With RPBE//rev-vdW-DF2, we obtain for CHC adlayer on Si-terminated NbSi2(10-12) (surface cell area 1.53 nm²) (remark: not checked against measurements; the surface itself rearranges) an E_form per adsorbate (mean, 6.5 nm⁻², reference states CH4(g), H2(g)) of 3.61 eV, an E_form per adsorbate (mean, 7.8 nm⁻², reference states CH4(g), H2(g)) of 3.73 eV and an E_form per adsorbate (mean, 9.1 nm⁻², reference states CH4(g), H2(g)) of 3.79 eV.